a-In-Zn-O (cation ratio In:Zn = 1:2), O atom (neighbours Zn at 1.92 Å (which has 4 O), Zn at 1.95 Å (4 O), Zn at 1.96 Å (4 O), Zn at 2.01 Å (4 O)), defect-free, quenched sample 2, 1 eV broadening, energy scale calibrated to ZnO's measured peak by LAK with a full core hole on r2SCAN geometries (remark: not checked against measurements; a learned potential made the glass) → σ$_{peak}$ (O K-edge absorption, 1st of 4 peaks) 1.08 Mb, X-ray absorption cross-section σ at the 2nd of 4 O K-edge peaks 0.80 Mb, O K-edge XAS peak height (absolute cross section, 3rd of 4 peaks) 0.48 Mb, σ$_{abs}$ at the 4th of 4 O K-edge maxima 0.39 Mb
amorphous In-Zn oxide (In:Zn = 1:5), O atom (of a hydroxyl; neighbours Zn at 1.99 Å (which has 4 O), Zn at 2.04 Å (4 O), Zn at 2.10 Å (5 O); H at 0.966 Å; 0.97 Å from the defect) at interstitial H (charge +1; as a hydroxyl; nearest metals Zn at 2.3 Å, Zn at 2.4 Å, Zn at 2.4 Å, Zn at 2.5 Å and Zn at 2.9 Å), 1 eV broadening, energy scale calibrated to ZnO's measured peak by r2SCAN with a full core hole (remark: not checked against measurements; a learned potential made the glass; includes a lasting rearrangement of the glass) → σ$_{peak}$ (O K-edge absorption, 1st of 5 peaks) 1.11 Mb, X-ray absorption cross-section σ at the 2nd of 5 O K-edge peaks 0.94 Mb, O K-edge XAS peak height (absolute cross section, 3rd of 5 peaks) 0.89 Mb, σ$_{abs}$ at the 4th of 5 O K-edge maxima 0.62 Mb, σ$_{abs}$ at the 5th of 5 O K-edge maxima 0.45 Mb
amorphous multicomponent oxide with In, Ga and Zn cations in a mole ratio of 5:1:6, O atom (neighbours Ga at 1.81 Å (which has 4 O), Zn at 1.89 Å (4 O), Zn at 1.94 Å (4 O)), defect-free, quenched sample 6, 1 eV broadening, energy scale calibrated to ZnO's measured peak by r2SCAN with half a core hole (remark: not checked against measurements; a learned potential made the glass) → σ$_{peak}$ (O K-edge absorption, 1st of 3 peaks) 0.89 Mb, X-ray absorption cross-section σ at the 2nd of 3 O K-edge peaks 1.32 Mb, O K-edge XAS peak height (absolute cross section, 3rd of 3 peaks) 0.48 Mb
a-In-Ga-O (cation ratio In:Ga = 3:1), O atom (neighbours In at 2.05 Å (which has 5 O), In at 2.11 Å (6 O), In at 2.12 Å (5 O)), defect-free, quenched sample 8, 1 eV broadening, energy scale calibrated to ZnO's measured peak by LAK with a full core hole on r2SCAN geometries (remark: not checked against measurements; a learned potential made the glass) → σ$_{peak}$ (O K-edge absorption, 1st of 5 peaks) 1.10 Mb, X-ray absorption cross-section σ at the 2nd of 5 O K-edge peaks 0.83 Mb, O K-edge XAS peak height (absolute cross section, 3rd of 5 peaks) 0.51 Mb, σ$_{abs}$ at the 4th of 5 O K-edge maxima 0.45 Mb, σ$_{abs}$ at the 5th of 5 O K-edge maxima 0.51 Mb
a-Ga-Zn-O (cation ratio Ga:Zn = 1:5), O atom (neighbours Zn at 1.94 Å (which has 4 O), Zn at 1.97 Å (4 O), Zn at 1.98 Å (4 O), Zn at 2.05 Å (3 O); 2.85 Å from the defect) at an O vacancy (charge 0; the missing O was bonded to 4 Zn; nearest metals Zn at 1.3 Å, Zn at 1.7 Å, Zn at 1.8 Å, Zn at 2.9 Å and Zn at 3.5 Å), 1 eV broadening, energy scale calibrated to ZnO's measured peak by LAK with a full core hole on r2SCAN geometries (remark: not checked against measurements; a learned potential made the glass) → σ$_{peak}$ (O K-edge absorption, 1st of 2 peaks) 1.21 Mb, X-ray absorption cross-section σ at the 2nd of 2 O K-edge peaks 0.53 Mb
amorphous multicomponent oxide with In, Ga and Zn cations in a mole ratio of 3:1:1, O atom (neighbours Ga at 1.85 Å (which has 4 O), Ga at 1.87 Å (4 O), In at 2.12 Å (5 O); 2.42 Å from the defect) at an O vacancy (charge +2; the missing O was bonded to 2 In and 1 Ga; nearest metals Ga at 2.1 Å, In at 2.2 Å, In at 2.3 Å, In at 3.2 Å and Zn at 3.3 Å), 1 eV broadening, energy scale calibrated to ZnO's measured peak by r2SCAN with half a core hole (remark: not checked against measurements; a learned potential made the glass; includes a lasting rearrangement of the glass) → oxygen K-shell absorption cross-section σ at the spectrum's only peak 1.21 Mb
amorphous In-Ga-Zn oxide (In:Ga:Zn = 2:2:1), O atom (neighbours Ga at 1.89 Å (which has 4 O), Zn at 2.00 Å (4 O), Ga at 2.03 Å (5 O), In at 2.24 Å (6 O)), defect-free, quenched sample 7, 1 eV broadening, energy scale calibrated to ZnO's measured peak by LAK with a full core hole on r2SCAN geometries (remark: not checked against measurements; a learned potential made the glass) → σ$_{peak}$ (O K-edge absorption, 1st of 3 peaks) 1.22 Mb, X-ray absorption cross-section σ at the 2nd of 3 O K-edge peaks 0.75 Mb, O K-edge XAS peak height (absolute cross section, 3rd of 3 peaks) 0.45 Mb
amorphous Ga2O3, O atom (neighbours Ga at 1.85 Å (which has 4 O), Ga at 1.87 Å (4 O), Ga at 1.95 Å (5 O); 3.12 Å from the defect) at an O vacancy (charge 0; the missing O was bonded to 3 Ga; nearest metals Ga at 1.6 Å, Ga at 1.7 Å, Ga at 1.8 Å, Ga at 3.2 Å and Ga at 3.4 Å), 1 eV broadening, energy scale calibrated to ZnO's measured peak by r2SCAN with half a core hole (remark: not checked against measurements; a learned potential made the glass) → σ$_{peak}$ (O K-edge absorption, 1st of 3 peaks) 1.01 Mb, X-ray absorption cross-section σ at the 2nd of 3 O K-edge peaks 1.15 Mb, O K-edge XAS peak height (absolute cross section, 3rd of 3 peaks) 0.51 Mb
amorphous InGaZnO4 (cooled at 3 K/ps), O atom (neighbours Zn at 1.88 Å (which has 4 O), In at 2.09 Å (5 O), In at 2.09 Å (6 O)), defect-free, quenched sample 8, 1 eV broadening, energy scale calibrated to ZnO's measured peak by LAK with a full core hole on r2SCAN geometries (remark: not checked against measurements; a learned potential made the glass) → σ$_{peak}$ (O K-edge absorption, 1st of 3 peaks) 1.00 Mb, X-ray absorption cross-section σ at the 2nd of 3 O K-edge peaks 0.59 Mb, O K-edge XAS peak height (absolute cross section, 3rd of 3 peaks) 0.52 Mb
amorphous form of In$_2$O$_3$, O atom (neighbours In at 2.03 Å (which has 5 O), In at 2.05 Å (5 O), In at 2.09 Å (6 O)), defect-free, quenched sample 5, 1 eV broadening, energy scale calibrated to ZnO's measured peak by r2SCAN with a full core hole (remark: not checked against measurements; a learned potential made the glass) → σ$_{peak}$ (O K-edge absorption, 1st of 3 peaks) 0.91 Mb, X-ray absorption cross-section σ at the 2nd of 3 O K-edge peaks 0.78 Mb, O K-edge XAS peak height (absolute cross section, 3rd of 3 peaks) 0.74 Mb
amorphous In-Ga-Zn oxide (In:Ga:Zn = 10:1:1), O atom (neighbours Zn at 2.05 Å (which has 4 O), In at 2.07 Å (5 O), In at 2.22 Å (6 O), In at 2.40 Å (6 O)), defect-free, quenched sample 6, 1 eV broadening, energy scale calibrated to ZnO's measured peak by r2SCAN with half a core hole (remark: not checked against measurements; a learned potential made the glass) → σ$_{peak}$ (O K-edge absorption, 1st of 3 peaks) 1.11 Mb, X-ray absorption cross-section σ at the 2nd of 3 O K-edge peaks 0.79 Mb, O K-edge XAS peak height (absolute cross section, 3rd of 3 peaks) 0.51 Mb
amorphous multicomponent oxide with In, Ga and Zn cations in a mole ratio of 1:4:1, O atom (neighbours Ga at 1.81 Å (which has 4 O), Ga at 1.90 Å (3 O), Ga at 2.04 Å (5 O); 2.89 Å from the defect) at an O vacancy (charge 0; the missing O was bonded to 1 In and 2 Ga; nearest metals Ga at 1.3 Å, Ga at 1.6 Å, In at 2.2 Å, In at 3.4 Å and Ga at 3.4 Å), 1 eV broadening, energy scale calibrated to ZnO's measured peak by r2SCAN with half a core hole (remark: not checked against measurements; a learned potential made the glass) → σ$_{peak}$ (O K-edge absorption, 1st of 3 peaks) 1.07 Mb, X-ray absorption cross-section σ at the 2nd of 3 O K-edge peaks 1.02 Mb, O K-edge XAS peak height (absolute cross section, 3rd of 3 peaks) 0.45 Mb
amorphous multicomponent oxide with In, Ga and Zn cations in a mole ratio of 1:3:2, mean spectrum of 8 random O atoms, defect-free, quenched sample 7, 1 eV broadening, energy scale calibrated to ZnO's measured peak by LAK with a full core hole on r2SCAN geometries (remark: not checked against measurements; a learned potential made the glass) → σ$_{peak}$ (O K-edge absorption, 1st of 2 peaks) 1.00 Mb, X-ray absorption cross-section σ at the 2nd of 2 O K-edge peaks 0.88 Mb
amorphous In-Ga-Zn oxide (In:Ga:Zn = 2:1:3), O atom (neighbours Ga at 1.84 Å (which has 4 O), In at 2.13 Å (5 O), In at 2.15 Å (5 O); 2.36 Å from the defect) at an O vacancy (charge 0; the missing O was bonded to 1 In, 1 Ga and 2 Zn; nearest metals Zn at 1.6 Å, Zn at 1.6 Å, In at 2.0 Å, Ga at 2.3 Å and Zn at 3.3 Å), 1 eV broadening, energy scale calibrated to ZnO's measured peak by r2SCAN with half a core hole (remark: not checked against measurements; a learned potential made the glass) → σ$_{peak}$ (O K-edge absorption, 1st of 4 peaks) 0.75 Mb, X-ray absorption cross-section σ at the 2nd of 4 O K-edge peaks 1.02 Mb, O K-edge XAS peak height (absolute cross section, 3rd of 4 peaks) 0.94 Mb, σ$_{abs}$ at the 4th of 4 O K-edge maxima 0.88 Mb
a-Ga-Zn-O (cation ratio Ga:Zn = 5:1), O atom (neighbours Ga at 1.82 Å (which has 4 O), Ga at 1.90 Å (4 O), Zn at 2.03 Å (4 O)), defect-free, quenched sample 4, 1 eV broadening, energy scale calibrated to ZnO's measured peak by r2SCAN with a full core hole (remark: not checked against measurements; a learned potential made the glass) → σ$_{peak}$ (O K-edge absorption, 1st of 4 peaks) 1.12 Mb, X-ray absorption cross-section σ at the 2nd of 4 O K-edge peaks 1.05 Mb, O K-edge XAS peak height (absolute cross section, 3rd of 4 peaks) 0.81 Mb, σ$_{abs}$ at the 4th of 4 O K-edge maxima 0.42 Mb
a-In-Ga-O (cation ratio In:Ga = 1:2), O atom (of a hydroxyl; neighbours Ga at 1.87 Å (which has 4 O), In at 2.17 Å (6 O); H at 1.016 Å; 1.02 Å from the defect) at interstitial H (charge +1; as a hydroxyl; nearest metals Ga at 2.3 Å, In at 2.5 Å, Ga at 2.7 Å, Ga at 2.8 Å and In at 3.1 Å), 1 eV broadening, energy scale calibrated to ZnO's measured peak by LAK with a full core hole on r2SCAN geometries (remark: not checked against measurements; a learned potential made the glass) → σ$_{peak}$ (O K-edge absorption, 1st of 2 peaks) 0.74 Mb, X-ray absorption cross-section σ at the 2nd of 2 O K-edge peaks 1.49 Mb